First-principles data

PET-OMAD-S (machine-learned potential) gives GaAl3N4 in Cm a volume per atom of 10.7 Å³/atom.
Experiment gives unstrained V2AlC (MAX phase, P63/mmc) a band gap of 0 eV (a metal, no gap). HSE06 gives V2AlC MAX phase (-0.5% biaxial strain in the (10-10) plane) a calculated bandgap energy of 0.00 eV.
LDA (VWN) predicts that Nb3WMo4 in P4/mmm has a calculated bandgap energy of 0.00 eV.
HSE06 gives VCr2S6 in P-31m an electronic DOS in a window of about ±0.4 eV centered on the Fermi energy of 0.268 states/eV per atom, a spin polarization near EF of 55.63 % and a largest local magnetic moment (spin contribution) of 2.835 μB.